ωB97M-V/C-PCM//B3LYP-D4 with no outer waters run on [Ti(H2O)6]³⁺ + C2H3O2⁻ ⇌ [Ti(C2H3O2)(H2O)5]²⁺ + H2O in water, ligand, in any protonation state: acetate (remark: the same calculation in ωB97M-V/SMD missed its lab check) finished: log10 of the binding constant at 25 °C = 24.0
ωB97M-V/SMD//B3LYP-D4 with 12 explicit outer waters plus a DLPNO-CCSD(T) correction found without them run on the aqueous equilibrium [Cd(H2O)7]²⁺ + Br⁻ ⇌ [CdBr(H2O)5]⁺ + 2 H2O (remark: the same calculation in ωB97M-V/SMD missed its lab check; the method's mean absolute error on like measurements is 2.3 log units) finished: log10 of the binding constant at 25 °C = 4.5
r2SCAN-D4/SMD//B3LYP-D4 with no outer waters run on aqueous complexation of [Sn(NH2OH)(H2O)4]²⁺ by NH2OH yielding [Sn(NH2OH)2(H2O)2]²⁺ + 2 H2O, ligand, in any protonation state: hydroxylamine (remark: the same calculation in ωB97M-V/SMD missed its lab check; the method's mean absolute error on like measurements is 10.1 log units) finished: log10 of the binding constant at 25 °C = 4.7
PBE0-D3(BJ)/SMD//B3LYP-D4 with 12 explicit outer waters run on [Mn(H2O)6]³⁺(aq) + C2H6O7P2²⁻(aq) ⇌ [Mn(C2H6O7P2)(H2O)4]⁺(aq) + 2 H2O, ligand, in any protonation state: 1-hydroxyethane-1,1-diphosphonate (remark: the same calculation in ωB97M-V/SMD missed its lab check; the method's mean absolute error on like measurements is 3.3 log units) finished: log10 of the binding constant at 25 °C = 12.3
r2SCAN-D4/SMD//B3LYP-D4 with 12 explicit outer waters run on the aqueous equilibrium [Ca(H2O)8]²⁺ + Br⁻ ⇌ [CaBr(H2O)6]⁺ + 2 H2O (remark: the same calculation in ωB97M-V/SMD missed its lab check; the method's mean absolute error on like measurements is 2.9 log units; a species may have a lower form) finished: log10 of the binding constant at 25 °C = -2.4
ωB97M-V/SMD//B3LYP-D4 with no outer waters run on conversion of aqueous [Bi(C2H3O2)(H2O)6]²⁺ to [Bi(C2H3O2)2(H2O)5]⁺ by uptake of C2H3O2⁻ and loss of H2O, ligand, in any protonation state: acetate (remark: this method missed its lab check; the method's mean absolute error on like measurements is 9.3 log units) finished: log10 of the binding constant at 25 °C = 8.2, standard Gibbs energy of reaction at 25 °C = -46.6 kJ/mol
PBE0-D3(BJ)/SMD//B3LYP-D4 with no outer waters run on aqueous-phase ligand exchange [Ag(C2H2N3)(H2O)] + C2H2N3⁻ ⇌ [Ag(C2H2N3)2]⁻ + H2O, ligand, in any protonation state: 1,2,4-triazole (remark: the same calculation in ωB97M-V/SMD missed its lab check; the method's mean absolute error on like measurements is 10.0 log units) finished: log10 of the binding constant at 25 °C = 10.8
ωB97M-V/SMD//B3LYP-D4 with 12 explicit outer waters run on reaction of [Hg(H2O)6]²⁺ with C6H5N3 in water to give [Hg(C6H5N3)(H2O)5]²⁺ and H2O, ligand, in any protonation state: benzotriazole (remark: this method missed its lab check; the method's mean absolute error on like measurements is 2.5 log units) finished: log10 of the binding constant at 25 °C = 4.6, standard Gibbs energy of reaction at 25 °C = -26.2 kJ/mol
ωB97M-V/SMD//B3LYP-D4 with 12 explicit outer waters run on binding of C3H2O4²⁻ to [Ru(C3H2O4)(H2O)4] in water to give [Ru(C3H2O4)2(H2O)2]²⁻ and 2 H2O, ligand, in any protonation state: malonate (remark: this method missed its lab check; the method's mean absolute error on like measurements is 2.5 log units) finished: log10 of the binding constant at 25 °C = 3.1, standard Gibbs energy of reaction at 25 °C = -17.8 kJ/mol
PBE0-D3(BJ)/SMD//B3LYP-D4 with 12 explicit outer waters run on SO4²⁻ binding to [La(H2O)9]³⁺ in water to give [La(SO4)(H2O)8]⁺ with release of H2O, ligand, in any protonation state: sulfate (remark: the same calculation in ωB97M-V/SMD missed its lab check; the method's mean absolute error on like measurements is 3.3 log units) finished: log10 of the binding constant at 25 °C = 5.7
PBE0-D3(BJ)/SMD//B3LYP-D4 with 12 explicit outer waters run on conversion of aqueous [VO(H2O)5]²⁺ to [VO(H3SiO4)(H2O)4]⁺ by uptake of H3SiO4⁻ and loss of H2O, ligand, in any protonation state: silicate (remark: the same calculation in ωB97M-V/SMD missed its lab check; the method's mean absolute error on like measurements is 3.3 log units; a structure keeps a stray imaginary mode) finished: log10 of the binding constant at 25 °C = 8.3
PBE0-D3(BJ)/SMD//B3LYP-D4 with 12 explicit outer waters run on [V(H2O)6]³⁺ + H3SiO4⁻ ⇌ [V(H3SiO4)(H2O)5]²⁺ + H2O in water, ligand, in any protonation state: silicate (remark: the same calculation in ωB97M-V/SMD missed its lab check; the method's mean absolute error on like measurements is 3.3 log units) finished: log10 of the binding constant at 25 °C = 5.9
PBE0-D3(BJ)/SMD//B3LYP-D4 with 12 explicit outer waters run on reaction [Ce(C3H3O4)(OH)(H2O)6]²⁺ + C3H2O4²⁻ ⇌ [Ce(C3H2O4)2(H2O)4] + 3 H2O in aqueous solution, ligand, in any protonation state: malonate (remark: the same calculation in ωB97M-V/SMD missed its lab check; the method's mean absolute error on like measurements is 3.3 log units) finished: log10 of the binding constant at 25 °C = 12.5
r2SCAN-D4/SMD//B3LYP-D4 with no outer waters run on conversion of aqueous [Y(H3SiO4)(H2O)7]²⁺ to [Y(H3SiO4)2(H2O)6]⁺ by uptake of H3SiO4⁻ and loss of H2O, ligand, in any protonation state: silicate (remark: the same calculation in ωB97M-V/SMD missed its lab check; the method's mean absolute error on like measurements is 10.1 log units) finished: log10 of the binding constant at 25 °C = 10.4
PBE0-D3(BJ)/SMD//B3LYP-D4 with no outer waters run on reaction [In(C2H3O2)2(H2O)4]⁺ + C2H3O2⁻ ⇌ [In(C2H3O2)3(H2O)3] + H2O in water, ligand, in any protonation state: acetate (remark: the same calculation in ωB97M-V/SMD missed its lab check; the method's mean absolute error on like measurements is 10.0 log units) finished: log10 of the binding constant at 25 °C = 9.1
r2SCAN-D4/SMD//B3LYP-D4 with no outer waters run on aqueous equilibrium [Co(C2H4NO2)2(H2O)2] + C2H4NO2⁻ ⇌ [Co(C2H4NO2)3]⁻ + 2 H2O, ligand, in any protonation state: glycinate (remark: the same calculation in ωB97M-V/SMD missed its lab check; the method's mean absolute error on like measurements is 10.1 log units) finished: log10 of the binding constant at 25 °C = 9.5